First-principles data

Calculations on interstitial O near the interface of amorphous HfO2 on amorphous In2O3 (6.9 Å into the amorphous In2O3 from interface 1, bonded to 2 O at charge +2, bonded to 4 In at charge -2) with hybrid DFT (HSE06) (remark: one site in one model; shallow levels aren't counted; its depth differs with its charge) yield a stable charge with the Fermi level at the VBM of amorphous In2O3 of 2 e and a stable charge with the Fermi level at the CBM of amorphous In2O3 of -2 e.